DFT results

crystal	symmetry	system	functional	d(C–N) at the defect [Å]	average B–N bond length over 3 bonds to the defect B [Å]
β-Si3N4	P63/m	B on Si's site next to C on N's site, charge +2, C1 symmetry	HSE06 at r2SCAN's lattice	1.329	1.485